Crystal  Symmetry  Case  Theory  Remark  Result
wurtzite aluminum nitride  #186  carbon–zirconium complex (CN–ZrAl), charge +1, spin 1/2, about C3v symmetry, nucleus: N with 4 Al at 1.89 to 1.90 Å, 2.94 Å from the atom with the most spin, mean of 3 alike  DFT-HSE06  -  ¹⁴N Fermi contact hyperfine constant 5.20 MHz; nitrogen-14 anisotropic hyperfine parameter (A∥ − a)/2 2.86 MHz; integrated spin magnetization in the atom's Voronoi volume 0.051 electrons; local s-channel spin population (PAW-sphere projection) 0.003 electrons; spin-up minus spin-down p occupation in the atom's PAW sphere 0.037 electrons
h-BN  P63/mmc  B on N's site next to a vacancy of N, at the measured lattice, charge 0, spin 1/2, about Cs symmetry, nucleus: N with 3 B at 1.44 to 1.45 Å, 3.59 Å from the atom with the most spin, mean of 2 alike  r2SCAN on HSE06 geometries  in a test radical the isotropic part was over 25% off the all-electron value  ¹⁴N Fermi contact hyperfine constant 3.02 MHz; nitrogen-14 anisotropic hyperfine parameter (A∥ − a)/2 0.89 MHz
α-gallium(III) nitride  -  gold atom occupying a gallium lattice site (AuGa), charge +1, spin 3/2, about C3v symmetry, nucleus: N with 3 Ga at 1.95 to 1.96 Å and 1 Au at 2.12 Å, 2.12 Å from the atom with the most spin, mean of 4 alike  PBEsol on HSE06 geometries  -  ¹⁴N Fermi contact hyperfine constant 6.22 MHz; nitrogen-14 anisotropic hyperfine parameter (A∥ − a)/2 4.30 MHz; CQ(¹⁴N) 1.98 MHz; integrated spin magnetization in the atom's Voronoi volume 0.386 electrons
β-silicon nitride  #176  rhodium atom occupying a silicon lattice site (RhSi), charge -1, spin 1, about C1 symmetry, nucleus: N with 2 Si at 1.66 Å and 1 Rh at 1.99 Å, 1.99 Å from the atom with the most spin  PBEsol on HSE06 geometries  -  ¹⁴N Fermi contact hyperfine constant 5.01 MHz; nitrogen-14 anisotropic hyperfine parameter (A∥ − a)/2 2.86 MHz; CQ(¹⁴N) -1.52 MHz; integrated spin magnetization in the atom's Voronoi volume 0.143 electrons